DFT results

Crystal & Symmetry & Case & Functional & Remark & Result \\
\hline
Ag2GaAlO4 & P-3m1 & - & r²SCAN & - & effective mass of electrons 0.41 m_0 \\
IrLiK2Cl6 & I4/m & fixed Rb2LiIrCl6 cell & PET-MAD-S 1.6 (machine-learned potential) & without LO-TO splitting & highest-frequency Γ mode without LO–TO splitting 333 cm-1 \\
TiAg3LiS4 & P-43m & - & HSE & - & calculated electronic band gap 2.47 eV \\
RhRuSrAs2 & I-4m2 & - & r²SCAN & - & average DOS within approximately ±0.2 eV of the Fermi level 0.344 states/eV per atom; intraband plasma frequency ω_p (isotropic average) 3.400 eV; in-plane Drude plasma frequency 3.804 eV; Drude ħω_p (c-axis component) 2.397 eV; product of resistivity and electron mean free path, averaged over directions 22.65 10⁻¹⁶ Ω m²; bulk resistivity × MFP, basal plane 19.15 10⁻¹⁶ Ω m² \\